DFT results

Formula; Symmetry; System; Functional; Remark; Enthalpy of formation [eV per atom]
WVSe2Te2; P3m1; -; r²SCAN; doubtful: it includes the strain energy of another functional's geometry; -0.43
TiMoN2; P-6m2, No. 187; -; PBEsol; -; -1.24
TaS2; -; freestanding sheet; PBE+D3(BJ); -; -1.08
TiMoSe4; P-6m2, No. 187; -; rev-vdW-DF2; -; -0.84
B2PSb; R3m; -; revPBE; doubtful: it includes the strain energy of another functional's geometry; 0.15
cubic Laves phase SrPd2; Fd-3m, No. 227; -; PBE; -; -0.63
MnSTe; P2/m, No. 10; -; rev-vdW-DF2; -; -0.45
ThCr2Si2-type SrCo2P2; -; -; LDA; doubtful: it includes the strain energy of another functional's geometry; -0.94
Li2VSeS; Cmm2, No. 35; 2/2 SL; PBEsol; -; -0.81
Pd2BiSn; P-6m2, No. 187; -; r²SCAN; -; -0.38
TaNbN2; Imm2, No. 44; 1/1 SL; LDA; doubtful: it includes the strain energy of another functional's geometry; -1.76
CrFeC2; P-6m2, No. 187; -; PBE; -; 0.25
KTlOSe; Pmm2; -; SevenNet-0 (machine-learned potential); -; -0.77
Cu2TaNbO6; R32, No. 155; 2/2 SL; LDA; -; -2.31
BaCaZr2O6; Amm2, No. 38; -; r²SCAN; -; -3.57
PdPtAu2; P-6m2, No. 187; 1/1 SL; PBEsol; -; 0.01